First-principles data

r2SCAN+D3(BJ) predicts that YRh2Sn (10-10) [P6_3/mmc] (11.5-Å-thick slab) has a surface formation energy of 2.0 J/m^2.
r2SCAN+rVV10 predicts that Sr4Ru2CoNiSi4 [I-42m] has a near-Fermi-level density of states (DOS, window half-width ≈ 0.4 eV) of 0.538 states/eV per atom and an E_mix (ref. Sr2RuCoSi2 and Sr2RuNiSi2, both P-4m2) of -1.367 meV atom⁻¹.
r2SCAN predicts that Ni_Al in MoAl12 [Im-3] (2.08% Ni doping) has a near-Fermi-level density of states (DOS, window half-width ≈ 0.4 eV) of 0.382 states/eV per atom.
SCAN+rVV10 predicts that Ba_Sr (site 2 of 2) in Sr3Ti2RuO9 [P-3m1] (1 of 6 replaced) has a near-Fermi-level density of states (DOS, window half-width ≈ 0.4 eV) of 0.154 states/eV per atom, a spin polarization near E_F of -98.60 %, a total spin moment m_s of the cell of 4 μB and a maximum spin magnetic moment on a single atom of 1.450 μB.
r2SCAN predicts that Sr2Rh3Sb4 (0 0 1) [Fmmm] (13.3-Å-thick slab) has a surface formation energy of 0.2 J/m^2.
r2SCAN predicts that Ti2In2N (10-11) [R-3m] (5.4-Å-thick slab) has a near-Fermi-level density of states (DOS, window half-width ≈ 0.2 eV) of 0.884 states/eV per atom.
LDA gives a sheet of KSnFI2 [P2_1/m] (2 monolayers) a conduction band minimum below the vacuum level of 3.1 eV.
rMS-RPBEl predicts that Pb substituting for Si in SiO2 [I-42d] (1 in 16) (remark: doubtful: it includes the strain energy of another functional's geometry) has a ΔE_sub of 7.5 eV.
r2SCAN predicts that NpAsTe (1 0 0) [P4/nmm] (8.1-Å-thick slab) (remark: doubtful: the cell isn't fully relaxed) has a net magnetic moment μ of 1.3 μ_B/atom.
r2SCAN gives VMnFeAl (1 1 0) [F-43m] (6.0-Å-thick slab) (remark: doubtful: the cells may be in different spin or electronic states, so their differences needn't come from the stated change) a surface formation energy of 2.0 J/m^2.
HSE06 gives LiCdPSe4 (1 0 0) [I-4] (15.4-Å-thick slab) a VBM depth below vacuum of 6.5 eV.
PBEsol gives VMo4Si3 [I4/mcm] a near-Fermi-level density of states (DOS, window half-width ≈ 0.4 eV) of 0.627 states/eV per atom.